Simulation summary

| Compound | Space group | Functional | Volume [Å3/atom] |
|---|---|---|---|
| Pt₂LaZn | P4/mmm | PET-OMat-S (machine-learned potential) | 19.6 |